{"formula": "Pt3S2Se4", "sg": "P3m1", "case": "on the lattice of Sn3S2Se4", "xc": "rVV10", "remark": "without LO-TO splitting", "ω_max(Γ) [cm^-1]": 275}
{"formula": "W3Te", "sg": "No. 223", "xc": "r2SCAN meta-GGA", "ρ [g/cm³]": 16.61, "mean distance to the closest neighbouring atom [angstrom]": 2.646, "a [angstrom]": 5.140, "mean distance d_avg of the 14 nearest atoms from the W site [angstrom]": 2.986}
{"formula": "Y2AgSi", "sg": "No. 38", "xc": "HSE03", "density of states N(E) averaged over approximately EF ± 0.2 eV [states/eV per atom]": 0.568, "average Fermi velocity [10⁵ m/s]": 3.065}
{"formula": "Pb2Ge2S3Se", "sg": "No. 166", "xc": "DFT-LDA", "atomic volume [Å^3/atom]": 22.1}
{"formula": "ZnGdPtGe2", "sg": "I-4m2", "xc": "SevenNet-l3i5 (machine-learned potential)", "lowest optical phonon frequency at Γ (imaginary shown as negative) [cm^-1]": -53.04}
{"formula": "Mg2TaN3", "sg": "Cmc21", "xc": "DFT (PBEsol)", "Debye temperature from elastic wave velocities [K]": 409.4}
{"formula": "Hf3Al2B4", "sg": "No. 155", "case": "-0.8% uniaxial deformation along [1-100]", "xc": "HISS", "atomic volume [Å^3/atom]": 12.2}
{"formula": "KAgTl2O2", "sg": "No. 8", "xc": "HSE06 hybrid DFT", "average electron effective mass [mₑ]": 0.36}